Computed values

Na2Al2As3 (P21/c), -2.4% biaxial strain in the (010) plane; DFT-PBEsol; lowest zone-center optical phonon frequency (negative if imaginary) 30.66 cm⁻¹